DFT results

HSE06 on r2SCAN geometries gives S-doped Si3Ge (P-4m2, 2.08% of Si sites substituted, 7.5×10²⁰ cm⁻³) (ordered alloy, charge-neutral dopants repeated periodically, Si_2Ge_2-coordinated site, cell at the pristine-host r2SCAN lattice, site symmetry mm2 (C2v), spin-orbit omitted) (remark: not checked against measurements; another form is close in energy, and other methods may prefer it; its carriers are neither clearly free nor bound) a calculated change in the band gap on doping (between the host-like band edges) of 0.029 eV.
r2SCAN predicts that ZnTe:Na (F-43m, [Na] = 1.1×10²¹ cm⁻³, 6.25% of the Zn sublattice) (periodically repeated neutral impurity, at the pure host's r2SCAN+rVV10 lattice constants, SOC not included) (remark: the same calculation in HSE06 missed its lab check) has a calculated change in the band gap on doping (between the host-like band edges) of 0.044 eV.
TASK on r2SCAN geometries predicts that GaP (F-43m) with O on 1.56% of the P sites (3.9×10²⁰ cm⁻³) (periodic array of neutral dopants, at the undoped r2SCAN lattice, no spin-orbit coupling) (remark: not checked against measurements) has a calculated change in the band gap on doping (between the host-like band edges) of 0.058 eV.
LAK on r2SCAN geometries predicts that cubic BN (F-43m) containing 2.7×10²¹ cm⁻³ substitutional S on N sites (3.12% site fraction) (periodic dopants in charge state q = 0, undoped lattice parameters from r2SCAN, w/o SOC) (remark: the same calculation in HSE06 missed its lab check) has a calculated change in the band gap on doping (between the host-like band edges) of -0.303 eV.
HSE06 on r2SCAN geometries gives cubic ZnS (F-43m) containing 1.6×10²¹ cm⁻³ substitutional Br on S sites (6.25% site fraction) (periodic dopants in charge state q = 0, undoped lattice parameters from r2SCAN, w/o SOC) (remark: this method missed its lab check) a calculated change in the band gap on doping (between the host-like band edges) of -0.132 eV.
TASK on r2SCAN+rVV10 geometries predicts that 2H-MoS2 (P63/mmc) with Zr on 12.5% of the Mo sites (2.3×10²¹ cm⁻³) (bulk layered crystal, periodic array of neutral dopants, at the undoped r2SCAN+rVV10 lattice, no spin-orbit coupling) (remark: the same calculation in HSE06 missed its lab check; the band edge that is followed isn't the host's outermost in this method) has a calculated change in the band gap on doping (between the host-like band edges) of -0.262 eV.
TASK on r2SCAN geometries predicts that c-Ge (Fd-3m) containing 1.4×10²¹ Mg atoms per cm³ on lattice sites (3.12 at.%) (non-SOC calculation, ordered array of neutral impurities, host at its undoped r2SCAN lattice constants, conduction band edge defined at L) (remark: the same calculation in HSE06 missed its lab check; the band edge that is followed isn't the host's outermost in this method) has a calculated change in the band gap on doping (between the host-like band edges) of -0.198 eV.
LAK on r2SCAN geometries predicts that Tl-doped InGaZnO4 (R3m, 6.25% of Ga sites, 7.7×10²⁰ cm⁻³) (crystal with separate Ga and Zn layers, neutral dopants in a periodic supercell, undoped r2SCAN lattice parameters, without SOC) (remark: the same calculation in HSE06 missed its lab check) has a calculated change in the band gap on doping (between the host-like band edges) of -0.128 eV.
TASK on r2SCAN geometries gives GaAlAs2 (P-4m2) with Te on 6.25% of the As sites (1.4×10²¹ cm⁻³) (ordered alloy, periodic array of neutral dopants, at the undoped r2SCAN lattice, no spin-orbit coupling) (remark: the same calculation in HSE06 missed its lab check) a calculated change in the band gap on doping (between the host-like band edges) of 0.007 eV.
r2SCAN gives V-doped SnO2 (P42/mnm, 4.17% of Sn sites substituted, 1.1×10²¹ cm⁻³) (periodic dopants in charge state q = 0, undoped lattice parameters from r2SCAN, w/o SOC) (remark: not checked against measurements; other states lie between the host-like edges) a calculated change in the band gap on doping (between the host-like band edges) of 0.087 eV.
TASK on r2SCAN geometries predicts that CdTe (F-43m) with As replacing 6.25% of the Te atoms (9.0×10²⁰ cm⁻³) (periodically repeated neutral impurity, at the pure host's r2SCAN+rVV10 lattice constants, SOC not included) (remark: the same calculation in HSE06 missed its lab check) has a calculated change in the band gap on doping (between the host-like band edges) of -0.106 eV.
r2SCAN predicts that C-doped GaAlAs2 (P-4m2, 1.56% of As sites substituted, 3.4×10²⁰ cm⁻³) (ordered-alloy model without spin-orbit coupling, periodic arrangement of neutral dopant atoms, undoped bulk r2SCAN cell dimensions) (remark: the same calculation in HSE06 missed its lab check) has a calculated change in the band gap on doping (between the host-like band edges) of -0.021 eV.
LAK on r2SCAN geometries gives P6_3mc ZnO with a substitutional Sc_Zn concentration of 5.9×10²⁰ cm⁻³ (1.39% of Zn sites) (periodic dopants in charge state q = 0, undoped lattice parameters from r2SCAN, w/o SOC) (remark: the same calculation in HSE06 missed its lab check) a calculated change in the band gap on doping (between the host-like band edges) of 0.034 eV.
TASK on r2SCAN+rVV10 geometries gives hexagonal WSe2 (2H, P63/mmc) with 6.25% Te occupancy of the Se site (2.0×10²¹ Te atoms/cm³) (bulk layered structure, periodically repeated neutral impurities, r2SCAN+rVV10 lattice of the pure host, spin-orbit coupling not included) (remark: the same calculation in HSE06 missed its lab check) a calculated change in the band gap on doping (between the host-like band edges) of -0.060 eV.
TASK on r2SCAN geometries predicts that H-doped rutile GeO2 (P42/mnm) with 1.04% of the O sites substituted (7.5×10²⁰ cm⁻³) (periodic dopants in charge state q = 0, undoped lattice parameters from r2SCAN, w/o SOC) (remark: the same calculation in HSE06 missed its lab check) has a calculated change in the band gap on doping (between the host-like band edges) of 0.112 eV.
LAK on r2SCAN geometries gives W-doped InGaZnO4 (R3m, 6.25% of Ga sites, 7.7×10²⁰ cm⁻³) (Ga and Zn in different layers, q = 0 dopant with periodic images, r2SCAN lattice of the undoped host, site point group 3m, no SOC) (remark: the same calculation in HSE06 missed its lab check; another form is close in energy, and other methods may prefer it) a calculated change in the band gap on doping (between the host-like band edges) of 0.043 eV.
r2SCAN predicts that AlN (P63mc) with O on 6.25% of the N sites (3.0×10²¹ cm⁻³) (periodic array of neutral dopants, at the undoped r2SCAN lattice, no spin-orbit coupling) (remark: the same calculation in HSE06 missed its lab check) has a calculated change in the band gap on doping (between the host-like band edges) of -0.520 eV.
r2SCAN on r2SCAN+rVV10 geometries predicts that Re-doped HfS2 (P3̅m1), 4.17% Re_Hf, 6.2×10²⁰ cm⁻³ (bulk layered structure, periodically repeated neutral impurities, r2SCAN+rVV10 lattice of the pure host, spin-orbit coupling not included) (remark: not checked against measurements; other states lie between the host-like edges) has a calculated change in the band gap on doping (between the host-like band edges) of -0.051 eV.
r2SCAN predicts that I-doped In2O3 (Ia-3, 9.5×10²⁰ cm⁻³, 2.08% of O sites substituted) (periodic dopants in charge state q = 0, undoped lattice parameters from r2SCAN, w/o SOC) (remark: the same calculation in HSE06 missed its lab check) has a calculated change in the band gap on doping (between the host-like band edges) of 0.063 eV.
r2SCAN predicts that Al_Ga-doped α-Ga2O3 (R-3c) at 3.12% Ga-site occupancy (1.3×10^21 cm^-3) (periodic dopants in charge state q = 0, undoped lattice parameters from r2SCAN, w/o SOC) (remark: the same calculation in HSE06 missed its lab check) has a calculated change in the band gap on doping (between the host-like band edges) of 0.031 eV.
LAK on r2SCAN geometries predicts that H_O-doped α-Ga2O3 (R-3c) at 4.17% O-site occupancy (2.6×10^21 cm^-3) (periodic dopants in charge state q = 0, undoped lattice parameters from r2SCAN, w/o SOC) (remark: not checked against measurements; its carriers are neither clearly free nor bound) has a calculated change in the band gap on doping (between the host-like band edges) of 0.379 eV.
LAK on r2SCAN geometries gives β-Ga2O3 (C2/m) with substitutional Y_Ga at a concentration of 3.2×10²¹ cm⁻³ (8.33% of Ga sites) (ordered array of neutral impurities, 6 nearest-neighbor O, pure host's r2SCAN lattice, spin-orbit coupling neglected) (remark: the same calculation in HSE06 missed its lab check) a calculated change in the band gap on doping (between the host-like band edges) of 0.332 eV.
TASK on r2SCAN geometries predicts that AlAs (F-43m) with C replacing 3.12% of the As atoms (6.8×10²⁰ cm⁻³) (periodic dopants in charge state q = 0, undoped lattice parameters from r2SCAN, w/o SOC) (remark: the same calculation in HSE06 missed its lab check) has a calculated change in the band gap on doping (between the host-like band edges) of -0.036 eV.
HSE06 on r2SCAN geometries predicts that Si-doped MgZnO2 (Pmc2₁), 12.5% Si_Mg, 2.6×10²¹ cm⁻³ (ordered-alloy model without spin-orbit coupling, periodic arrangement of neutral dopant atoms, undoped bulk r2SCAN cell dimensions) (remark: this method missed its lab check) has a calculated change in the band gap on doping (between the host-like band edges) of -0.539 eV.